Al2MnWO8 (space group Cmmm) by r2SCAN => largest atomic spin magnetic moment 2.591 Bohr magnetons
Ba2Cu2HfS5 (space group C2/m), neutral vacant sulfur site (next to 2 Cu), 30-atom supercell by PBEsol => largest atomic spin magnetic moment 0.002 Bohr magnetons
LaSi2TaO8 (space group I-4), neutral Si interstitial, 24-atom cell by r2SCAN (remark: doubtful) => largest atomic spin magnetic moment 0.500 Bohr magnetons
CuF3 (space group C2/m), free-standing 2D crystal, 2L by LDA => largest atomic spin magnetic moment 1.083 Bohr magnetons